Compound, Symmetry, Functional, Lattice constant a [Å], Lattice constant b [Å], Lattice constant c [Å]
monoclinic SrBiO2Cl, "P21/m, No. 11", HSE06, 6.863, 4.237, 7.890